DFT results

| crystal | space group | method | net magnetic moment [μB per atom] |
|---|---|---|---|
| Ni2Ge2P | P2_1/m | r2SCAN meta-GGA | 0.00 |
| Th3UC4 | Cmmm | DFT (PBEsol) | 0.00 |